Computed values

HSE06 (partly with r²SCAN force constants) + T-matrix and Boltzmann transport predicts that C-site Al (Al_C) in 3C-SiC (charge +3, 2 unpaired electrons, Al relaxed off the site, like an interstitial beside a vacancy, no free-carrier scattering, 1e20 defects/cm³) (remark: the same calculation in r2SCAN missed its lab check on dopants that give free carriers; leaves out scattering by the defect's spin or reorientation; from a small supercell, whose images affect the defect strongly) has an average phonon-defect scattering rate at 2 THz due to the mass difference only of 0.019 ns⁻¹, an average phonon-defect scattering rate at 3 THz due to the mass difference only of 0.11 ns⁻¹, an average phonon-defect scattering rate at 4 THz due to the mass difference only of 0.38 ns⁻¹, an average phonon-defect scattering rate at 6 THz due to the mass difference only of 2.8 ns⁻¹, an average phonon-defect scattering rate at 8 THz due to the mass difference only of 15 ns⁻¹ and an average phonon-defect scattering rate at 12 THz due to the mass difference only of 11 ns⁻¹.